| Crystal | Symmetry | Case | Method | Remark | Result |
|---|---|---|---|---|---|
| TaIrZn2 | F-43m | - | DFT-LDA | - | calculated gap between filled and empty levels 0.105 eV |
| Mg3GeSi4N8 | C2 | neutral Mg-on-Si antisite (site 2 of 3), 32-atom cell | DFT-LDA | - | calculated gap between filled and empty levels 0.753 eV |
| Ga5Al2N7 | No. 44 | arsenic atom occupying a nitrogen lattice site (AsN) (site 4 of 4), As doping level: 14.3% | HSE06 hybrid DFT | doubtful: the k-mesh, or the interpolation on it, may be too coarse | calculated gap between filled and empty levels 0.027 eV |
| CuCrO2 | No. 63 | lead atom occupying a copper lattice site (PbCu), 1-in-8 replacement | HSE06 hybrid DFT | - | calculated gap between filled and empty levels 0.000 eV |
| LuScO2 | R-3m | - | HSE06 hybrid DFT | doubtful: the k-points may have missed a band edge, or a crossing of bands | calculated gap between filled and empty levels 0.096 eV |
| PtCuPS2 | No. 36 | neutral argon interstitial (Ar_{i}), 30 atoms/cell | DFT (PBEsol) | - | calculated gap between filled and empty levels 0.137 eV |
| Ga7P6As | No. 146 | neutral phosphorus-site vacancy (VP) (site 2 of 2), 28 atoms/cell | HSE06 hybrid DFT | doubtful: a missing or small moment may come from starting with too little spin, or none | calculated gap between filled and empty levels 0.000 eV |
| TiSe5 | Cmcm | Te substituting for Se (3-fold site), 5% Te | HSE06+D3(BJ) | doubtful: the k-points may have missed a band edge, or a crossing of bands | calculated gap between filled and empty levels 0.046 eV |
| Hg2Zn3Se4Te | Cm | - | r2SCAN meta-GGA | - | calculated gap between filled and empty levels 0.184 eV |
| KBr3 | R-3m | neutral Br vacancy (4-fold site), 32-atom cell | HSE06 hybrid DFT | - | calculated gap between filled and empty levels 1.962 eV; net spin moment of the cell 1 μB; largest spin moment on one atom 0.431 μB |
| chalcopyrite CdSiAs2 | I-42d | Rh substituting for Si, 1 in 8 | HSE06 hybrid DFT | - | calculated gap between filled and empty levels 0.000 eV |
| TaFe2Al | No. 123 | - | optB88-vdW | - | calculated gap between filled and empty levels 0.000 eV |
| Mn2VPO7 | No. 8 | neutral lithium interstitial (Li_{i}), 33 atoms/cell | DFT (PBEsol) | - | calculated gap between filled and empty levels 0.076 eV |
| HfSn4SSe9 | - | arsenic atom occupying a selenium lattice site (AsSe) (site 2 of 9) in a sheet, 1-in-18 replacement | r2SCAN meta-GGA | - | calculated gap between filled and empty levels 0.000 eV |
| Ga6AlAs4Sb3 | No. 1 | neutral gallium-site vacancy (VGa) (site 6 of 6), 28 atoms/cell | DFT-LDA | - | calculated gap between filled and empty levels 0.000 eV |
| K2FeGeTe4 | No. 121 | antimony atom occupying an iron lattice site (SbFe), 1-in-4 replacement | DFT (PBEsol) | - | calculated gap between filled and empty levels 0.000 eV |